* GaIn2PAs2 (I-4m2), (100) facet, slab thickness = 4.2 Å: DFT (PBE) average nearest-neighbor distance 2.490 Å, film thickness (nucleus to nucleus) 3.415 Å, closest atom–atom distance 2.435 Å
* β-ZrNCl, two-dimensional (2D) nanosheet, layer number N = 1: DFT-LDA harmonic mean of the directional hole effective masses 3.557 mₑ
* NbFeCoSi (F-43m), (110) facet, slab thickness = 6.2 Å: DFT (PBEsol) average nearest-neighbor distance 2.426 Å, film thickness (nucleus to nucleus) 4.266 Å, closest atom–atom distance 2.360 Å
* In2GaAsP2 (P4mm): r2SCAN meta-GGA (remark: doubtful: it includes the strain energy of another functional's geometry) formation energy referenced to the P4mm phases of In3AsP2 and Ga3AsP2 46.58 meV/atom
* W3Mo2 (Fmmm), (010) surface, 4.5 Å film: DFT (PBE) DOS within ~0.2 eV of E_F 0.998 states/eV per atom
* Ni2Ga3 (P-3m1), (0001) surface, 4.9 Å film: DFT (PBE) DOS within ~0.2 eV of E_F 0.591 states/eV per atom
* ordered YAlGe0.5Si0.5 (Amm2): DFT (PBEsol) bulk modulus B_0 92 GPa
* Si2SnGe (P31m): r2SCAN+rVV10 calculated bandgap 0.4 eV